| crystal | symmetry | case | theory | remark | Q at fixed vacancy concentration [eV] |
|---|---|---|---|---|---|
| rhodium monosilicide (RhSi) | Pnma, no. 62 | Zr diffusion via vacancies, replacing rhodium, paired with a rhodium vacancy, b the shortest and c the longest axis | RPBE on r2SCAN geometries | the same calculation in r2SCAN missed its lab check; may not be converged with the cell's size; an upper bound | 2.08 |
| Ti$_{2}$AlN | P6$_{3}$/mmc, no. 194 | In diffusion via vacancies, occupying the Al lattice site, associated with a missing Al atom | optB86b-vdW on r2SCAN geometries | the same calculation in r2SCAN missed its lab check | 0.57 |
| ZrN | Fm-3m | Pd migration by the vacancy mechanism, on N's site, paired with a vacancy of N | RPBE on r2SCAN geometries | the same calculation in r2SCAN missed its lab check | 3.09 |
| Ni$_{2}$Al$_{3}$ | P$\bar{3}$m1, no. 164 | Co diffusion via vacancies, occupying the Al lattice site, associated with a missing Al atom | optB86b-vdW on r2SCAN geometries | the same calculation in r2SCAN missed its lab check; an upper bound | 0.66 |
| ScAl | Pm$\bar{3}$m, no. 221 | Ag diffusion via vacancies, occupying the Sc lattice site, associated with a missing Sc atom | r2SCAN | this method missed its lab check; the whole cell distorts, so it may depend on the cell's size; an upper bound | 1.53 |
| tantalum mononitride (TaN) | P$\bar{6}$2m, no. 189 | Be diffusion via vacancies, occupying the Ta lattice site, associated with a missing Ta atom | PBEsol on r2SCAN geometries | the same calculation in r2SCAN missed its lab check; may not be converged with the cell's size | 4.04 |
| vanadium aluminium carbide (V$_{2}$AlC) | P6$_{3}$/mmc, no. 194 | Pt diffusion via vacancies, occupying the Al lattice site, associated with a missing Al atom | PBEsol on r2SCAN geometries | the same calculation in r2SCAN missed its lab check | 1.02 |
| NiSi | Pnma | Rh migration by the vacancy mechanism, starting from Rh on Si's site and a vacancy of Si, whose lowest pair has Rh moved to Ni's site, axes b < a < c | RPBE on r2SCAN geometries | the same calculation in r2SCAN missed its lab check; may not be converged with the cell's size; an upper bound | 0.71 |
| hafnium monocarbide (HfC) | Fm$\bar{3}$m, no. 225 | Co diffusion via vacancies, occupying the Hf lattice site, associated with a missing Hf atom | r2SCAN | this method missed its lab check; a lower path may be missing | 2.62 |